DFT results

- Zn4Mg6Sr in No. 187: BEEF-vdW (remark: doubtful) density of states within about 0.4 eV of the Fermi energy 0.386 states/eV per atom
- AgAuPdSc in No. 119, (100)-oriented surface, slab thickness = 8.0 Å: v2-sregTM E_vac − EF 4.24 eV
- CuAg3F8 in No. 166, neutral Cu antisite on the Ag site, 24 atoms per supercell: r2SCAN average displacement of first-nearest-neighbor atoms away from the defect site -0.272 Å, maximum host-atom displacement 0.344 Å
- AlBAs2 in No. 160, (11-20)-oriented surface, slab thickness = 7.3 Å: r2SCAN electron affinity (EA) 4.34 eV